Within r2SCAN, ZrNi4Cu [F-43m, cubic] is found to have a V/N of 12.3 Å³/atom. Within r2SCAN, B37N35 [P1, triclinic] is found to have a V/N of 9.4 Å³/atom. Within r2SCAN, Ni5Al4Sn2 [P-3m1, trigonal] is found to have a V/N of 13.8 Å³/atom. Within r2SCAN, a (20-25)-oriented Sc2Co3Ga surface [R-3m, rhombohedral] is found to have a surface energy σ of 2.00 J/m2. Within r2SCAN, Ti4Ge3Sb5 [P-42m, tetragonal] is found to have a mass density of 7.19 g/cm3, a signed distance to the hull of all other phases (positive above) of 30 meV atom⁻¹, a cohesive energy of 4.00 eV per atom and a DOS at EF of 0.37 per eV per atom. Within r2SCAN, Sr3Zr4N7 [P21/m] is found to have an E_surf for the lowest-energy termination of the most easily formed face of 0.84 J/m2 and a work function Φ for the most stable facet and termination of 1.71 eV. When In2S3 (β, I41/amd) is measured, the band gap is 2.0 eV (direct). Within DD-r²SCANH with spin-orbit coupling, corundum-type indium sulfide is found to have a theoretical bandgap energy of 1.83 eV. In experiments on AgInSe2 (chalcopyrite, I-42d), the band gap is 1.24 eV (300 K). AgInSe2 (silver indium selenide) [R-3m, rhombohedral] was studied in r²SCAN+rVV10, where its theoretical bandgap energy equals 0.00 eV. a (112)-oriented Sr2GaNbO6 surface [I4/m, tetragonal] was studied in r2SCAN, where its surface energy σ equals 1.41 J/m2. Sc3MoO7 [C222_1, orthorhombic] was studied in r²SCAN+U, where its formation energy from the elements equals -3.26 eV per atom. a (110)-oriented Li2CdSiTe3Se surface [Cm, monoclinic] (against: water) was studied in band alignment (HSE06, as a correction to r²SCAN+rVV10) (remark: from the mean of two faces 0.6 eV apart; about 0.8 eV more on a face of like energy; a learned potential puts a cut that couldn't be used 0.05 J/m² lower), where its depth of the valence band edge below the water oxidation level at pH 7 with the HSE06 hybrid functional equals 0.39 eV. When InVO4 (phase not stated) is measured, the density is 4.61 g/cm³ (crystalline phase). Within r²SCAN+rVV10, InVO4 (indium vanadate) [Cmcm, orthorhombic] is found to have a mass density of 4.77 g/cm3, a signed distance to the hull of all other phases (positive above) of -57 meV atom⁻¹ and a cohesive energy of 5.48 eV per atom. SrBe2As2 [P-3m1] was studied in HSE06, where its theoretical minimum direct band gap equals 1.70 eV and its theoretical band gap with SOC equals 1.03 eV. Within r2SCAN, a neutral missing Y atom (V_Y) in perovskite-type YRh3B (Y-rich) is found to have an E_f of 6.45 eV. Within r2SCAN, KBaBi6 [Fm-3m] is found to have a mass density of 8.95 g/cm3, a signed distance to the hull of all other phases (positive above) of 109 meV atom⁻¹, a cohesive energy of 2.39 eV per atom and a DOS at EF of 0.57 per eV per atom. Within r²SCAN+rVV10, Cd30SnSe16S16 [Cm, monoclinic] is found to have a mass density of 5.21 g/cm3, a signed distance to the hull of all other phases (positive above) of 23 meV atom⁻¹ and a cohesive energy of 2.88 eV per atom.